- V_O near the HfO2/Ge(001) interface, 4.4 Å deep in a-HfO2 on the lower Ge(001) face, interface 2, 3 Hf neighbours: HISS (remark: one site in one model; shallow levels aren't counted; a lower structure may be missing) charge state of lowest formation energy over the whole Ge band gap 2 e
- Sb-for-Ge substitution at the (Ge2O)≡Ge• dangling-bond site near GeO2 on Ge(001), depth in Ge = 0.8 Å, relative to interface 1: DFT (r2SCAN) (remark: one site in one model; shallow levels aren't counted) charge state of lowest formation energy over the whole Ge band gap 0.00 e